DFT results

hybrid DFT (HSE06) predicts that Ga_Si near the interface of the Si3N4-capped polar faces of Al0.25Ga0.75N (1.9 Å into the amorphous Si3N4 from interface 1, the metal face, (0001), of Al0.25Ga0.75N against Si3N4, at a site bonded to 4 N) (remark: one site in one model; the defect moves or rebonds away from this site) has a net spin moment (charge state 0) of 1 μB, a length of the Ga atom's shortest bond, to H (charge state 0) of 1.706 Å, an intrinsic atomic orbital (IAO) charge of the Ga atom (charge state 0) of 0.81 e and a largest Hirshfeld spin of one atom, on N (charge state 0) of 0.61 μB.
hybrid DFT (HSE06) predicts that defect complex of C_O and H near the interface of amorphous HfO2 on amorphous In2O3 (2.3 Å into the amorphous In2O3 from interface 1) (remark: one site in one model) has a net spin moment (charge state +4) of 1 μB and a largest Hirshfeld spin of one atom, on C (charge state +4) of 0.28 μB.
hybrid DFT (HSE06) predicts that an O vacancy with added N near the interface of SiO2 on the polar faces of GaN (0.7 Å into the amorphous SiO2 from interface 1, the Ga face, (0001), of GaN against SiO2) (remark: one site in one model) has a net spin moment (charge state 0) of 1 μB, a length of the N atom's shortest bond, to Si (charge state 0) of 1.770 Å, an intrinsic atomic orbital (IAO) charge of the N atom (charge state 0) of -0.66 e and a largest Hirshfeld spin of one atom, on N (charge state 0) of 0.72 μB.
hybrid DFT (HSE06) predicts that an N vacancy with added F near the interface of Si3N4 on the polar faces of GaN (1.4 Å into the amorphous Si3N4 from interface 2, the N face, (000-1), of GaN against Si3N4) (remark: one site in one model) has a net spin moment (charge state 0) of 0.00 μB, a length of the F atom's shortest bond, to Si (charge state 0) of 1.605 Å and an intrinsic atomic orbital (IAO) charge of the F atom (charge state 0) of -0.52 e.